DFT (r2SCAN) predicts that K2Pt(NO2)3Cl3 (#11) has a gap slope with pressure of 9.1 meV/GPa, a theoretical gap slope with log volume of -0.17 eV, a theoretical least direct gap slope with log volume of -0.17 eV and a hydrostatic bulk modulus of 18.3 GPa.
r²SCAN+rVV10 predicts that Ba3P2 (#122) has a gap slope with pressure of -34.0 meV/GPa, a theoretical gap slope with log volume of 1.06 eV and a hydrostatic bulk modulus of 31.2 GPa.
r²SCAN+rVV10 predicts that Ba2GeTe4 (#40) has a gap slope with pressure of -124 meV/GPa, a theoretical gap slope with log volume of 2.75 eV, a theoretical least direct gap slope with log volume of 2.31 eV and a hydrostatic bulk modulus of 22.2 GPa.
r²SCAN+rVV10 predicts that hexagonal antiperovskite Ba3BiN has a gap slope with pressure of -60.1 meV/GPa, a theoretical gap slope with log volume of 1.74 eV, a theoretical least direct gap slope with log volume of 1.74 eV and a hydrostatic bulk modulus of 29.0 GPa.
DFT (r2SCAN) predicts that Ti2Pd2GaSb (#122) has a gap slope with pressure of 6.6 meV/GPa, a theoretical gap slope with log volume of -0.88 eV, a theoretical least direct gap slope with log volume of -0.88 eV and a hydrostatic bulk modulus of 134 GPa.
DFT (r2SCAN) gives Sc2Se3 (#15) a gap slope with pressure of -60.8 meV/GPa, a theoretical gap slope with log volume of 3.28 eV, a theoretical least direct gap slope with log volume of 2.70 eV and a hydrostatic bulk modulus of 53.9 GPa.
r²SCAN+U gives Cs2NaVF6 (C2/m) a gap slope with pressure of 19.0 meV/GPa, a theoretical gap slope with log volume of -0.74 eV, a theoretical least direct gap slope with log volume of -0.76 eV, a log moment slope with log volume of 0.01 and a hydrostatic bulk modulus of 38.8 GPa.
r²SCAN+U predicts that double perovskite Sr2CrSbO6 (#12) has a gap slope with pressure of 18.5 meV/GPa, a theoretical gap slope with log volume of -3.16 eV, a theoretical least direct gap slope with log volume of -3.16 eV, a log moment slope with log volume of 0.14 and a hydrostatic bulk modulus of 171 GPa.